DFT results

Crystal, System, Functional, Remark, Result
amorphous silicon oxycarbide with 9% C and no H (modelled as Si42C10O64), "reaction Si-O + HF → Si-F + H-O of one molecule with one Si-O bond, at one 1.67 Å bond picked for a low transition state, with the attacked Si bonded to 4 O, and the leaving O to 2 Si at an angle of 133° to the bond, with the molecule beside it, before it reacts", r2SCAN+rVV10, the glass is a bond-switching model, Bader charge of the attacked Si 3.26 e; Bader charge of the leaving O -1.61 e; Bader charge of the molecule's F -0.79 e; Bader charge of the transferred H 0.75 e
"a-SiO₂ (1 OH per 6 Si, Si₃₆O₇₅H₆ supercell)", "reaction Si-O + HF → Si-F + H-O of one molecule with one Si-O bond, in the reactant complex for cleavage of one typical Si–O bond (length 1.62 Å, Si–O–Si angle 142°, Si center bound to 4 O, departing O to 2 Si)", r2SCAN+rVV10, the glass is a bond-switching model, Bader charge of the attacked Si 3.25 e; Bader charge of the leaving O -1.63 e; Bader charge of the molecule's F -0.80 e; Bader charge of the transferred H 0.75 e
fluorosilicate glass (SiOF) with 7 atomic percent fluorine (model composition Si₃₆F₈O₆₈), "reaction Si-F + H2O → Si-OH + HF of one molecule with one Si-F bond, at one 1.59 Å bond picked for a low transition state, with the attacked Si bonded to 1 F and 3 O, and the leaving F to 1 Si, at the transition state", r2SCAN+rVV10, the glass is a bond-switching model, Bader charge of the attacked Si 3.26 e; Bader charge of the leaving F -0.82 e; Bader charge of the molecule's O -1.46 e; Bader charge of the transferred H 0.70 e
"hydrogenated amorphous silicon carbonitride (a-SiCN:H, 39 at.% H, Si₃₆N₂₂C₂₈H₅₄ cell)", "reaction Si-C + H2S → Si-SH + H-C of one molecule with one Si-C bond, at one 1.89 Å bond picked for a low transition state and for a low product, with the attacked Si bonded to 1 H, 1 N and 2 C, and the leaving C to 1 H and 3 Si at angles of 90°, 110° and 146° to the bond, before the molecule comes", r2SCAN+rVV10, the glass is a bond-switching model, Bader charge of the attacked Si 2.83 e; Bader charge of the leaving C -2.11 e
amorphous SiBCN with 8% H (modelled as Si28B24N54C8H10), "reaction Si-C + H2O → Si-OH + H-C of one molecule with one Si-C bond, at one 1.93 Å bond picked for a low transition state, with the attacked Si bonded to 3 N and 1 C, and the leaving C to 2 B and 2 Si at angles of 95°, 112° and 129° to the bond, in the product", r2SCAN+rVV10, the glass is a bond-switching model, Bader charge of the attacked Si 3.10 e; Bader charge of the leaving C -1.96 e; Bader charge of the molecule's O -1.51 e; Bader charge of the transferred H 0.00 e
"hydrogenated silicon-rich silicon nitride (SRN, a-SiN:H, H atomic fraction 13%) represented by Si₅₂N₅₆H₁₆", "reaction Si-N + H2 → Si-H + H-N of one molecule with one Si-N bond, product state at one 1.85 Å bond chosen for a low-energy transition state, attacked Si bonded to 4 N, leaving N bonded to 3 Si at 110° and 131° to that bond", r2SCAN+rVV10, the glass is a bond-switching model, Bader charge of the attacked Si 3.01 e; Bader charge of the leaving N -2.00 e; Bader charge of the molecule's attacking H -0.70 e; Bader charge of the transferred H 0.45 e
non-crystalline MgSiO₃, "reaction Si-O + NH3 → Si-NH2 + H-O of one molecule with one Si-O bond, at one 1.61 Å bond picked as typical, with the attacked Si bonded to 4 O, and the leaving O to 1 Si and 3 Mg at angles of 82°, 99° and 113° to the bond, at the transition state", r2SCAN+rVV10, a learned potential made the glass; other bonds change too; the attacked bond doesn't fully break, Bader charge of the attacked Si 3.20 e; Bader charge of the leaving O -1.53 e; Bader charge of the molecule's N -1.57 e; Bader charge of the transferred H 0.56 e
"hydrogenated amorphous silicon carbonitride (a-SiCN:H, 21 at.% H, Si₄₆N₃₂C₂₆H₂₈ cell)", "reaction Si-C + NH3 → Si-NH2 + H-C of one molecule with one Si-C bond, at one 1.91 Å bond picked for a low product, with the attacked Si bonded to 2 N and 2 C, and the leaving C to 1 H and 3 Si at angles of 84°, 114° and 122° to the bond, before the molecule comes", r2SCAN+rVV10, the glass is a bond-switching model, Bader charge of the attacked Si 2.94 e; Bader charge of the leaving C -2.09 e